Simulation summary

Within r2SCAN+rVV10, a ferroelectric Pca2_1 Hf0.5Zr0.5O2(001) film sandwiched between Ta-terminated TaN(111) electrodes under short-circuit conditions (8 cation planes thick, ordered alloy, rock-salt TaN strained to fit the film, abrupt single-domain model, polarization counted from cubic fluorite, with 1/2 O removed and 1/2 F added for each outermost cation at its top interface, polarized away from the top interface, planes counted from the interface that the polarization points away from) (remark: not checked against measurements) is found to have a layer-resolved density of states at E_F for cation layer 1 of 0.17 per eV per cation, a layer-resolved density of states at E_F for cation layer 2 of 0.012 per eV per cation, a layer-resolved density of states at E_F for cation layer 3 of 0.00054 per eV per cation, a layer-resolved density of states at E_F for cation layer 4 of 6e-05 per eV per cation, a layer-resolved density of states at E_F for cation layer 5 of 5.3e-05 per eV per cation and a layer-resolved density of states at E_F for cation layer 6 of 0.00071 per eV per cation.
Within r2SCAN+rVV10, a shorted SrRuO3(001)/PbTiO3(001)/SrRuO3(001) MFM stack (tetragonal P4mm ferroelectric, RuO2 electrode termination) (PbO-terminated film of 17 cation planes between cubic perovskite SrRuO3 electrodes strained to fit it, abrupt single-domain, a full Ca layer substituting the film's top terminal cations, P pointing toward the bottom electrode, counting from the top interface) (remark: not checked against measurements) is found to have a layer-resolved density of states at E_F for cation layer 1 of 0.015 per eV per cation, a layer-resolved density of states at E_F for cation layer 2 of 0.017 per eV per cation, a layer-resolved density of states at E_F for cation layer 3 of 0.0027 per eV per cation, a layer-resolved density of states at E_F for cation layer 4 of 0.00039 per eV per cation, a layer-resolved density of states at E_F for cation layer 5 of 8.3e-05 per eV per cation and a layer-resolved density of states at E_F for cation layer 6 of 1.4e-05 per eV per cation.
a shorted capacitor of wurtzite Zn0.67Mg0.33O (0001) between Ir-ended IrAl(001) electrodes (8 cation planes thick, ordered alloy with zigzag chains of the rarer cation, CsCl-type IrAl strained to fit the film, abrupt single-domain model, planes counted from the interface that the polarization points away from) was studied in r2SCAN+rVV10 (remark: not checked against measurements; the electrode is strained by up to 6.2%), where its layer-resolved density of states at E_F for cation layer 1 equals 0.012 per eV per cation, its layer-resolved density of states at E_F for cation layer 2 equals 0.00062 per eV per cation, its layer-resolved density of states at E_F for cation layer 3 equals 8.5e-05 per eV per cation, its layer-resolved density of states at E_F for cation layer 4 equals 2.2e-05 per eV per cation, its layer-resolved density of states at E_F for cation layer 5 equals 5.3e-05 per eV per cation and its layer-resolved density of states at E_F for cation layer 6 equals 0.0011 per eV per cation.
Within r2SCAN+rVV10, a polar o-phase (Pca21) Hf0.5Zr0.5O2 (001) layer between two grounded Si-terminated CoSi2 (001) contacts (8 cation planes thick, ordered alloy, fluorite-type CoSi2 strained to fit the film, abrupt single-domain model, polarization counted from cubic fluorite, with 1/2 O removed for each outermost cation at its top interface, polarized away from the top interface, planes counted from the interface that the polarization points away from) (remark: not checked against measurements; the electrode is strained by up to 5.1%) is found to have a layer-resolved density of states at E_F for cation layer 1 of 0.11 per eV per cation, a layer-resolved density of states at E_F for cation layer 2 of 0.014 per eV per cation, a layer-resolved density of states at E_F for cation layer 3 of 0.00048 per eV per cation, a layer-resolved density of states at E_F for cation layer 4 of 2.5e-05 per eV per cation, a layer-resolved density of states at E_F for cation layer 5 of 3.1e-05 per eV per cation and a layer-resolved density of states at E_F for cation layer 6 of 0.00040 per eV per cation.
Within r2SCAN+rVV10, a short-circuited metal-insulator-metal stack (metal: Mo(110), insulator: wurtzite Al0.67Sc0.33N(0001)) (8 cation planes thick, ordered alloy with zigzag chains of the rarer cation, bcc Mo strained to fit the film, abrupt single-domain model, with Sc in place of all the outermost cations at its top interface, polarized toward the top interface, planes counted from the interface that the polarization points away from) (remark: not checked against measurements) is found to have a layer-resolved density of states at E_F for cation layer 1 of 0.038 per eV per cation, a layer-resolved density of states at E_F for cation layer 2 of 0.0037 per eV per cation, a layer-resolved density of states at E_F for cation layer 3 of 0.00046 per eV per cation, a layer-resolved density of states at E_F for cation layer 4 of 6e-05 per eV per cation, a layer-resolved density of states at E_F for cation layer 5 of 0.00012 per eV per cation and a layer-resolved density of states at E_F for cation layer 6 of 0.00065 per eV per cation.
a polar o-phase (Pca21) ZrO2 (001) layer between two grounded Co-terminated CoSi2 (001) contacts (8 cation planes thick, fluorite-type CoSi2 strained to fit the film, abrupt single-domain model, polarization counted from cubic fluorite, polarized from bottom to top, with one O moved from the film's outermost layer into the electrode at the bottom interface, one per 53 Å², neutral cell, planes counted from the interface that the polarization points away from) was studied in r2SCAN+rVV10 (remark: not checked against measurements), where its layer-resolved density of states at E_F for cation layer 1 equals 0.050 per eV per cation, its layer-resolved density of states at E_F for cation layer 2 equals 0.0039 per eV per cation, its layer-resolved density of states at E_F for cation layer 3 equals 0.00035 per eV per cation, its layer-resolved density of states at E_F for cation layer 4 equals 2.2e-05 per eV per cation, its layer-resolved density of states at E_F for cation layer 5 equals 4.8e-05 per eV per cation and its layer-resolved density of states at E_F for cation layer 6 equals 0.00063 per eV per cation.
a T-phase (P4mm) BaTiO3 (001) layer between two grounded Pt (001) contacts (TiO2-terminated film, 17 cation planes, fcc Pt electrodes clamped to the film lattice, abrupt monodomain model, top interface with a full layer of Al on the outermost cation sites, polarization pointing into the top interface, layers counted from the bottom one) was studied in r2SCAN+rVV10 (remark: not checked against measurements), where its layer-resolved density of states at E_F for cation layer 1 equals 0.12 per eV per cation, its layer-resolved density of states at E_F for cation layer 2 equals 0.0081 per eV per cation, its layer-resolved density of states at E_F for cation layer 3 equals 0.011 per eV per cation, its layer-resolved density of states at E_F for cation layer 4 equals 0.00024 per eV per cation, its layer-resolved density of states at E_F for cation layer 5 equals 0.0011 per eV per cation and its layer-resolved density of states at E_F for cation layer 6 equals 1.6e-05 per eV per cation.
Within r2SCAN+rVV10, a polar o-phase (Pca21) Hf0.5Zr0.5O2 (111) layer between two grounded Ir (111) contacts (6 cation planes thick, ordered alloy, fcc Ir strained to fit the film, abrupt single-domain model, polarization counted from cubic fluorite, with 1/2 N added for each outermost cation at its top interface, polarized away from the top interface, planes counted from the interface that the polarization points away from) (remark: not checked against measurements) is found to have a layer-resolved density of states at E_F for cation layer 1 of 0.024 per eV per cation, a layer-resolved density of states at E_F for cation layer 2 of 0.0013 per eV per cation, a layer-resolved density of states at E_F for cation layer 3 of 8.8e-05 per eV per cation, a layer-resolved density of states at E_F for cation layer 4 of 0.00015 per eV per cation, a layer-resolved density of states at E_F for cation layer 5 of 0.0039 per eV per cation and a layer-resolved density of states at E_F for cation layer 6 of 0.063 per eV per cation.
Within r2SCAN+rVV10, (001)-oriented polar orthorhombic ZrO2 (space group Pca2_1) between short-circuited (110)-oriented molybdenum electrodes (8 cation planes thick, bcc Mo strained to fit the film, abrupt single-domain model, polarization counted from cubic fluorite, with 1/2 O removed and 1/2 N added for each outermost cation at its top interface, polarized away from the top interface, planes counted from the interface that the polarization points away from) (remark: not checked against measurements) is found to have a layer-resolved density of states at E_F for cation layer 1 of 0.075 per eV per cation, a layer-resolved density of states at E_F for cation layer 2 of 0.0044 per eV per cation, a layer-resolved density of states at E_F for cation layer 3 of 0.00033 per eV per cation, a layer-resolved density of states at E_F for cation layer 4 of 3.3e-05 per eV per cation, a layer-resolved density of states at E_F for cation layer 5 of 5.7e-05 per eV per cation and a layer-resolved density of states at E_F for cation layer 6 of 0.00065 per eV per cation.
a shorted capacitor of wurtzite AlN (0001) between IrAl(110) electrodes (8 cation planes thick, CsCl-type IrAl strained to fit the film, abrupt single-domain model, polarized from bottom to top, with one N moved from the film's outermost layer into the electrode at the bottom interface, one per 83 Å², neutral cell, planes counted from the interface that the polarization points away from) was studied in r2SCAN+rVV10 (remark: not checked against measurements; the electrode is strained by up to 5.8%; an electrode reconstructed; the defect may be spread over several sites), where its layer-resolved density of states at E_F for cation layer 1 equals 0.0097 per eV per cation, its layer-resolved density of states at E_F for cation layer 2 equals 0.0010 per eV per cation, its layer-resolved density of states at E_F for cation layer 3 equals 9.7e-05 per eV per cation and its layer-resolved density of states at E_F for cation layer 4 equals 1.5e-05 per eV per cation.
a shorted capacitor with a tetragonal BaTiO3 (001) ferroelectric layer (P4mm) on SrRuO3(001) and under SrVO3(001), each electrode SrO-terminated at the film (17 cation planes thick, ending in TiO2, cubic perovskite SrRuO3 and cubic perovskite SrVO3 strained to fit the film, abrupt single-domain model, polarized away from the top interface, reached by spontaneous reversal from the opposite polarity, planes counted from the interface that the polarization points away from) was studied in r2SCAN+rVV10 (remark: not checked against measurements), where its layer-resolved density of states at E_F for cation layer 1 equals 0.0069 per eV per cation, its layer-resolved density of states at E_F for cation layer 2 equals 0.00013 per eV per cation, its layer-resolved density of states at E_F for cation layer 3 equals 0.00032 per eV per cation, its layer-resolved density of states at E_F for cation layer 4 equals 4.8e-06 per eV per cation, its layer-resolved density of states at E_F for cation layer 5 equals 1.8e-05 per eV per cation and its layer-resolved density of states at E_F for cation layer 6 equals 2.4e-07 per eV per cation.
a ferroelectric Pca2_1 Hf0.5Zr0.5O2(001) film sandwiched between Ti-terminated TiN(111) electrodes under short-circuit conditions (8 cation planes thick, ordered alloy, rock-salt TiN strained to fit the film, abrupt single-domain model, polarization counted from cubic fluorite, with 1/2 H added for each outermost cation at its top interface, polarized away from the top interface, planes counted from the interface that the polarization points away from) was studied in r2SCAN+rVV10 (remark: not checked against measurements; the film became distorted at an interface), where its layer-resolved density of states at E_F for cation layer 1 equals 0.27 per eV per cation, its layer-resolved density of states at E_F for cation layer 2 equals 0.021 per eV per cation, its layer-resolved density of states at E_F for cation layer 3 equals 0.0019 per eV per cation, its layer-resolved density of states at E_F for cation layer 4 equals 0.00034 per eV per cation, its layer-resolved density of states at E_F for cation layer 5 equals 0.0011 per eV per cation and its layer-resolved density of states at E_F for cation layer 6 equals 0.014 per eV per cation.